Computed values

We ran HSE06 on a (001) film of Au2Ag3Zn6 (about 10 Å thick (on the ordered crystal's own axes), with Pt for the outermost Au) and found that its calculated electronic band gap is 0.00 eV.